ωB97X-D3(BJ) predicts that gaseous MoCl4Br (name: bromotetrachloromolybdenum) has a θ_max(Cl–Mo–Cl) of 171 °.